DFT results

CoNiCuAl3 (space group Amm2, No. 38) | HSEsol | atomic volume: 12.1 Å3/atom
zinc-blende AlP (space group F-43m), +1.2% uniaxial strain along [111] | LDA | strain energy E_s: 1.348 meV atom⁻¹ | tension-positive uniaxial stress: 1.800 GPa
Ta2SiGe3 (space group Cm, No. 8) | PET-OMAD-S (machine-learned potential) | formation energy: -0.29 eV atom⁻¹
anatase hafnia, under uniaxial strain of +2% in the [001] direction, other dimensions fixed | HSE06+BSE | binding energy of the lowest zero-momentum exciton: 0.597 eV | lowest dipole-allowed exciton energy: 5.777 eV | refractive index at λ = 589 nm from the Bethe–Salpeter equation: 2.072 [experiment: unstrained HfO2 (phase not stated): refractive index = 1.95 (infrared)]